First-principles data

Crystal & Symmetry & Case & Functional & Result \\
\hline
orthorhombic AgAlTeSe & I2$_{1}$2$_{1}$2$_{1}$ & point defect $\mathrm{H_{i}}$, in the growth limit that most favours this defect & r2SCAN+rVV10 with HSE06 band edges & formation energy in the +1 charge state with the Fermi level at the valence band maximum 0.73 eV; formation energy in the -1 charge state with the Fermi level at the valence band maximum 2.84 eV \\
monoclinic Y$_{6}$P$_{2}$Se$_{3}$S & C2/m & (001) surface, terminated by half a plane of S over Y & r2SCAN & surface energy 1.08 J m⁻² \\